Calculated properties

Within ωB97X-D3(BJ), the metathesis reaction MoF6 + GeH4 → MoHF5 + GeH3F in the gas phase is found to have a length of the first reactant's molybdenum–fluorine bond undergoing reaction of 1.82 Å, a Mayer bond order in reactant 1 of the Mo–F bond involved in the reaction of 0.97, a q(Mo) (Hirshfeld, reactant 1) of 1.15 e, a Ge–H interatomic distance for the bond undergoing reaction in the second reactant of 1.53 Å, a Mayer bond index for the Ge-H bond that reacts in the second reactant of 0.96 and a Hirshfeld partial charge on the Ge atom of the second reactant of 0.24 e.

the product-side complex in the gas-phase protolytic ligand exchange Mo(OH)F5 + H2O → Mo(OH)2F4 + HF (singlet) was studied in ωB97X-D3(BJ), where its scissile Mo–F bond distance equals 3.61 Å, its molybdenum-fluorine bond order from Mayer analysis for the bond that the reaction breaks equals 0.02, its scissile H–O bond distance equals 1.56 Å, its hydrogen-oxygen bond order from Mayer analysis for the bond that the reaction breaks equals 0.13, its r(Mo–O) for the bond made in the reaction equals 1.95 Å and its Mayer bond order of the Mo–O bond formed in the reaction equals 0.89.

Within ωB97X-D3(BJ), the metathesis reaction MoF5 + AlH(CH3)2 → MoHF4 + Al(CH3)2F in the gas phase is found to have a length of the first reactant's molybdenum–fluorine bond undergoing reaction of 1.81 Å, a Mayer bond order in reactant 1 of the Mo–F bond involved in the reaction of 0.96, a q(Mo) (Hirshfeld, reactant 1) of 1.08 e, an Al–H interatomic distance for the bond undergoing reaction in the second reactant of 1.59 Å, a Mayer bond index for the Al-H bond that reacts in the second reactant of 0.94 and a Hirshfeld partial charge on the Al atom of the second reactant of 0.55 e.